First-principles data

YTa<sub>3</sub>N<sub>6</sub> [Ia-3] was studied in r2SCAN meta-GGA, where its density equals 9.55 g/cm³, its energy above competing phases equals 44 meV/atom and its cohesive energy equals 7.06 eV/atom.
In<sub>2</sub>Ge [P2<sub>1</sub>/m] was studied in r2SCAN meta-GGA, where its density equals 6.51 g/cm³, its cohesive energy equals 2.87 eV/atom and its states at Fermi level equals 0.30 per eV per atom.
Lu<sub>2</sub>Zn<sub>2</sub>O<sub>5</sub> [Pnnm] was studied in r2SCAN meta-GGA, where its density equals 8.21 g/cm³, its energy above competing phases equals 72 meV/atom and its cohesive energy equals 5.67 eV/atom.
Within r2SCAN meta-GGA, La<sub>5</sub>Rh<sub>3</sub>Se<sub>2</sub> [P-3m1] is found to have a density of 7.11 g/cm³, an energy above competing phases of 30 meV/atom and a states at Fermi level of 0.42 per eV per atom.
CdTe [Pbca] was studied in r2SCAN meta-GGA, where its density equals 5.54 g/cm³, its energy above competing phases equals 26 meV/atom and its cohesive energy equals 2.21 eV/atom. Experiment gives CdTe (F-43m) a density of 5.86 g/cm³ (300 K) and a cohesive energy of 99 kcal/mol, or 2.15 eV per atom.
Within r2SCAN meta-GGA, Fe<sub>3</sub>Si<sub>4</sub>B [I4/mcm] is found to have a density of 5.28 g/cm³, an energy above competing phases of 384 meV/atom, a cohesive energy of 4.75 eV/atom and a states at Fermi level of 0.26 per eV per atom.
Within r2SCAN+U, ZnNi3O4 [R-3m] is found to have a density of 6.82 g/cm³ and an energy above competing phases of 31 meV/atom.
CuSnP [P-3m1] was studied in r2SCAN+rVV10, where its density equals 6.49 g/cm³, its energy above competing phases equals 71 meV/atom, its cohesive energy equals 3.74 eV/atom and its states at Fermi level equals 0.34 per eV per atom.
Within DFT (PBEsol), NiPdAu<sub>3</sub> [Cm] is found to have a density of 16.49 g/cm³, an energy above competing phases of 76 meV/atom and a states at Fermi level of 0.55 per eV per atom.
Within r2SCAN meta-GGA, CrPt<sub>2</sub> [I4/mmm] is found to have a density of 16.83 g/cm³, a cohesive energy of 5.36 eV/atom and a states at Fermi level of 0.557 per eV per atom.
Within r2SCAN meta-GGA, Nb<sub>3</sub>N<sub>4</sub> [P-31m] is found to have a density of 6.88 g/cm³, an energy above competing phases of 105 meV/atom, a cohesive energy of 6.60 eV/atom and a states at Fermi level of 0.37 per eV per atom.
Within r2SCAN meta-GGA, VCr<sub>2</sub>CAs [Cmcm] is found to have a density of 6.61 g/cm³, an energy above competing phases of 143 meV/atom, a cohesive energy of 4.69 eV/atom and a states at Fermi level of 0.47 per eV per atom.
TbFe₂Ge₂ [I4/mmm] was studied in r2SCAN meta-GGA, where its density equals 8.26 g/cm³, its energy above competing phases equals -29 meV/atom and its states at Fermi level equals 0.32 per eV per atom.
wurtzite GaSb [P6<sub>3</sub>mc] was studied in r2SCAN+rVV10, where its density equals 5.60 g/cm³ and its cohesive energy equals 3.11 eV/atom. Experiment gives GaSb (zinc blende, F-43m) a cohesive energy of 580 kJ/mol. Experiment gives GaSb (zincblende, F-43m) a density of 5610 kg/m³ (298 K).
Within r2SCAN meta-GGA, LaCu2Au4 [C2/c] is found to have a density of 13.61 g/cm³, an energy above competing phases of 58 meV/atom, a cohesive energy of 4.05 eV/atom and a states at Fermi level of 0.41 per eV per atom.
Within r2SCAN+rVV10, Mn<sub>3</sub>AlAs<sub>3</sub> [C222<sub>1</sub>] is found to have a density of 4.69 g/cm³, an energy above competing phases of 33 meV/atom and a cohesive energy of 3.76 eV/atom.